compound; space group; case; expt.; theory; remark; specific surface energy [J m-2]
Ti4SiC2; Cmcm; (021) surface; -; r2SCAN meta-GGA; -; 2.42
(11-21)-oriented MgCd4Se5 surface; P3m1, No. 156; -; -; r2SCAN meta-GGA; -; 0.42
(130)-oriented Pr2InN surface; Cmcm, No. 63; -; -; r2SCAN meta-GGA; -; 0.95
(111)-oriented half-Heusler MgAuSn surface; -; -; -; r2SCAN meta-GGA; -; 0.85
Ca5Sn3O; I4/mcm; (111) surface; -; r2SCAN meta-GGA; -; 0.70
LiRhTiO4; Imma; (211) surface; -; r2SCAN meta-GGA; may be polar; 1.41
(01-12)-oriented Sr3CaIr2O9 surface; P-3m1, No. 164; -; -; r2SCAN meta-GGA; -; 0.92
CaCuIn2; Cmcm; (010) surface; -; r2SCAN meta-GGA; -; 0.70
(0001)-oriented CuMnCl3 surface; R-3, No. 148; -; -; r2SCAN+U+rVV10; -; 0.14
(111)-oriented Mn4RuGa5 surface; P4/mmm, No. 123; -; -; r2SCAN meta-GGA; -; 1.33
(10-10)-oriented InHf3N2 surface; P63/mmc, No. 194; -; -; r2SCAN meta-GGA; -; 1.67
(211)-oriented Fe2Be surface; I4/mcm, No. 140; -; -; r2SCAN meta-GGA; -; 2.56
(210)-oriented tetragonal GeO2 surface; -; -; -; r2SCAN meta-GGA; -; 1.42
(10-1)-oriented SmBi3S6 surface; P21/m, No. 11; -; -; r2SCAN+rVV10; -; 0.43
rutile TiO2; P42/mnm; (110) surface; TiO2 (rutile, P42/mnm): mean surface energy = 2.2 J/m² (surface enthalpy); r2SCAN meta-GGA; -; 0.79
(10-14)-oriented LuAl(BO3)2 surface; R-3, No. 148; -; -; r2SCAN meta-GGA; -; 0.97